DFT results

Fe4ZnGa (C2/m), (010) surface, 6.0 Å film / HSE (remark: doubtful: it includes the strain energy of another functional's geometry) / surface energy σ: 1.50 J m⁻²
Mg4NiCu2 (R-3m), (0001) surface, 21.0 Å film / SevenNet-l3i5 (machine-learned potential) / surface energy σ: 0.66 J m⁻²
Pt4NiAu (P4/mmm, tetragonal), (101) facet, 10.7-Å-thick slab / PET-OMat-S (machine-learned potential) / surface energy σ: 1.73 J m⁻²
FePdNi (I4mm, tetragonal), (100) facet, 6.5-Å-thick slab / HSE (remark: doubtful: it includes the strain energy of another functional's geometry) / surface energy σ: 1.65 J m⁻²
ScS (P6_3/mmc, hexagonal), (10-10) facet, 6.1-Å-thick slab / SCAN+rVV10 (remark: doubtful: it includes the strain energy of another functional's geometry) / surface energy σ: 1.07 J m⁻²
PdPb2 (I4/mcm, tetragonal), (100) facet, 17.2-Å-thick slab / GGA-PBEsol / surface energy σ: 0.67 J m⁻²
Nb2CuSi2 (Immm, orthorhombic), (100) facet, 12.8-Å-thick slab / HSE (remark: doubtful: it includes the strain energy of another functional's geometry) / surface energy σ: 2.49 J m⁻²
HfMoO4 (Cmmm, orthorhombic), (100) facet, 10.0-Å-thick slab / GGA-PBEsol / surface energy σ: 1.23 J m⁻²
Pb3S2Se (Immm), (100) surface, 10.5 Å film / LAK (remark: doubtful: it includes the strain energy of another functional's geometry) / surface energy σ: 0.50 J m⁻²
CrNi5 (P4/mmm, tetragonal), (110) facet, 3.5-Å-thick slab / GGA-PBEsol / surface energy σ: 2.75 J m⁻²
LiBaBi (P6_3/mmc, hexagonal), (11-20) facet, 12.4-Å-thick slab / GGA-PBEsol / surface energy σ: 0.67 J m⁻²
RhZn2Ga (P6_3/mmc, hexagonal), (0001) facet, 7.9-Å-thick slab / r²SCAN / surface energy σ: 1.10 J m⁻²
RbY2TlS4 (P-6m2, hexagonal), (11-20) facet, 8.0-Å-thick slab / r²SCAN+SOC (remark: doubtful: it includes the strain energy of another functional's geometry) / surface energy σ: 0.64 J m⁻²
RhCo3 (P6_3/mmc, hexagonal), (0001) facet, 4.1-Å-thick slab / PBEsol+SOC / surface energy σ: 2.32 J m⁻²
PtPd6Au2 (C2/m, monoclinic), (100) facet, 16.7-Å-thick slab / BEEF-vdW (remark: doubtful: it includes the strain energy of another functional's geometry) / surface energy σ: 1.37 J m⁻²
Ti5Si (Cmmm, orthorhombic), (100) facet, 3.9-Å-thick slab / vdW-DF-cx (remark: doubtful: it includes the strain energy of another functional's geometry) / surface energy σ: 2.10 J m⁻²
Cs2Ga3 (I4/mmm, tetragonal), (101) facet, 5.8-Å-thick slab / WC (remark: doubtful: it includes the strain energy of another functional's geometry) / surface energy σ: 0.15 J m⁻²
BaMg2Si2 (I4/mmm, tetragonal), (100) facet, 13.8-Å-thick slab / HSE (remark: doubtful: it includes the strain energy of another functional's geometry) / surface energy σ: 0.93 J m⁻²
Ba4MgIn (P4/mmm), (110) surface, 6.0 Å film / PET-MAD-S 1.6 (machine-learned potential) / surface energy σ: 0.35 J m⁻²
TiMo2 (I4/mmm), (110) surface, 8.8 Å film / MACE-MPA-0 (machine-learned potential) / surface energy σ: 2.56 J m⁻²
orthorhombic CsAgCl2, (001) facet, 8.3-Å-thick slab / GGA-PBEsol / surface energy σ: 0.15 J m⁻²
Y3CoTe (P2_1/m, monoclinic), (010) facet, 7.8-Å-thick slab / HSE (remark: doubtful: it includes the strain energy of another functional's geometry) / surface energy σ: 0.96 J m⁻²
MgScGa (P63/mmc), (10-10) surface, 16.4 Å film / HSE (remark: doubtful: it includes the strain energy of another functional's geometry) / surface energy σ: 1.69 J m⁻²
HfPdCuIn (F-43m, cubic), (110) facet, 9.1-Å-thick slab / HSE (remark: doubtful: it includes the strain energy of another functional's geometry) / surface energy σ: 1.64 J m⁻²
Fe4IrAl5 (P4/mmm, tetragonal), (110) facet, 4.1-Å-thick slab / r²SCAN / surface energy σ: 1.47 J m⁻²
ScHf4Rh5 (P4/mmm, tetragonal), (101) facet, 6.3-Å-thick slab / r²SCAN / surface energy σ: 2.20 J m⁻²
TaP (I4_1md, tetragonal), (100) facet, 9.9-Å-thick slab / r²SCAN+SOC (remark: doubtful: it includes the strain energy of another functional's geometry) / surface energy σ: 2.91 J m⁻²
Zr2TaSi2 (P4/mbm, tetragonal), (100) facet, 10.2-Å-thick slab / TM (remark: doubtful: it includes the strain energy of another functional's geometry) / surface energy σ: 2.98 J m⁻²
ordered Ta0.2Nb0.8Mn (P4/mmm, tetragonal), (101) facet, 11.9-Å-thick slab / r²SCAN / surface energy σ: 3.46 J m⁻²
La3Pt4Ge2 (C2/m, monoclinic), (010) facet, 6.5-Å-thick slab / GGA-PBEsol / surface energy σ: 1.34 J m⁻²
Hf2PtNiSi2 (R3m, rhombohedral), (11-20) facet, 10.4-Å-thick slab / PET-OMat-S+D3(BJ) (machine-learned potential) / surface energy σ: 2.52 J m⁻²
ScZrSe (P4/nmm, tetragonal), (101) facet, 10.4-Å-thick slab / WC (remark: doubtful: it includes the strain energy of another functional's geometry) / surface energy σ: 1.76 J m⁻²